Simulation summary

Eu2CrTaO6 [P21/c] was studied in GGA-PBE, where its ΔHf equals -2.8 eV/atom.

Within r²SCAN, SrCa(CO₃)₂ [P1̄] is found to have a bulk modulus B0 of 65 GPa.

Ba₂SbI [Fm3̄m] was studied in r²SCAN, where its ΔHf equals -1.6 eV/atom.

Within r²SCAN, Ni₄SnGe₃ [Pm] is found to have a bulk modulus B0 of 135 GPa.